Calculations on Bi₆RuO₁₂ in P1̄ with a learned potential, on slabs that it relaxed and DFT didn't yield a mean surface energy of the equilibrium shape, from slabs that a learned potential relaxed and DFT didn't of 0.531 J/m², a share of the equilibrium shape on its main form of face, from slabs that a learned potential relaxed and DFT didn't of 20 %, a flatness of the equilibrium shape, from slabs that a learned potential relaxed and DFT didn't of 1.1, an elongation of the equilibrium shape, from slabs that a learned potential relaxed and DFT didn't of 1.16 and a sphericity of the equilibrium shape, from slabs that a learned potential relaxed and DFT didn't of 0.91.